When BaScLiSSe2 (Cmcm) (biaxial ε_∥ = -1%, (100) plane) is calculated with r2SCAN+D3(BJ)-ATM, the calculated lowest direct band-gap energy E_dir is 1.848 eV.

When Al3P2As (P6_3mc) is calculated with RS-DDH, the calculated lowest direct band-gap energy E_dir is 2.859 eV.

When BeZn4Se5 (I-4) is calculated with GGA-PBEsol, the calculated lowest direct band-gap energy E_dir is 1.724 eV.

We ran GGA-PBEsol on α-Ge3N4 and found that its calculated lowest direct band-gap energy E_dir is 2.233 eV.